Computed values

Task: estimate the HSE result for the Ca–In complex (Ca_Ga–In_Ga) in beta-gallia (space group C2/m) (charge 0, spin 1/2, on the Ga site with 6 O at a mean 2.00 Å and the Ga site with 6 O at a mean 2.00 Å, about C1 symmetry, nucleus: Ga with 6 O at 1.94 to 2.08 Å, 4.39 Å from the atom with the most spin).
Answer: C_Q(⁶⁹Ga) 11.7 MHz, asymmetry parameter η 0.32, atomic spin population (Voronoi partitioning) 0.000 electrons and d contribution to the site's PAW-sphere spin magnetisation 0.001 electrons

Task: estimate the DD-PBE0 on HSE06 geometries result for the Mn–vacancy complex (Mn_Ga–V_Ga) in wurtzite gallium mononitride (charge 0, spin 5/2, about Cs symmetry, nucleus: Ga with 4 N at 1.93 to 1.95 Å, 4.51 Å from the atom with the most spin, mean of 2 alike) (remark: may be spin-contaminated).
Answer: C_Q(⁶⁹Ga) 10.8 MHz and atomic spin population (Voronoi partitioning) -0.004 electrons